DFT results

We ran r2SCAN+rVV10 with HSE06 band edges on a face-centered cubic Rh(100) contact to trigonal BaMg2As2(0001), lattice match 2 (remark: this method failed a lab check: a barrier's change between two metals on one substrate) and found that its n-type SBH is 0.0960 eV and its p-type SBH is 1.48 eV. We ran r2SCAN+rVV10 with HSE06 band edges on the interface between Ce(001) and KCl(001) and found that its n-type SBH is 1.25 eV.